First-principles data

GGA-PBE run on GaSb (Pa-3, No. 205) (remark: doubtful: it includes the strain energy of another functional's geometry) finished: enthalpy of formation = -0.06 eV atom⁻¹; vs measured: GaSb (F-43m): formation enthalpy -41.8 kJ/mol, or -0.217 eV/atom (298 K)
GGA-PBEsol run on HgZn3S3Te (Cm, No. 8) finished: lattice parameter along the a axis = 14.93 Å, unit-cell parameter b = 3.958 Å, lattice constant c = 6.894 Å, calculated density = 5.689 g/cc, mean NN distance = 2.406 Å, conventional unit-cell parameter β = 117.2 deg
r²SCAN run on NaAuO (Cmme) finished: calculated E_g^dir = 2.086 eV
PET-OMat-S (machine-learned potential) run on Ge6S3Se2Te (P2/m, No. 10) finished: average volume per atom = 22.5 Å³ per atom